iridium (Fm-3m), suspended (111)-oriented film, 0.44 nm in thickness,, 2 atomic layers by PBEsol on rescaled r2SCAN geometries => density of states at the Fermi level 1.43 states/(eV atom)
molybdenum disilicide (I4/mmm), suspended (001)-oriented film, 1.17 nm in thickness,, 9 atomic layers, both faces Si-terminated and cut 1.29 Å above the next Mo layer, with 9.7 O atoms/nm² adsorbed in an ordered layer on the top face by RPBE on rescaled r2SCAN geometries (remark: partly reconstructed from the ideal cut) => density of states at the Fermi level (per atom of the conductor) 0.243 states/(eV atom)
Ru (P63/mmc), free-standing 0.43 nm thick (0001) film, 2 atomic layers by PBEsol on rescaled r2SCAN geometries => density of states at the Fermi level 1.05 states/(eV atom)
copper (Fm-3m), randomly distributed substitutional Al on Cu sites, 5.8 per 100 lattice sites by GGA-PBEsol => density of states at the Fermi level 0.29 states/(eV atom)
CoAl (Pm-3m), free-standing 2.4 nm thick (110) film, 12 atomic layers by GGA-PBEsol => density of states at the Fermi level 0.379 states/(eV atom)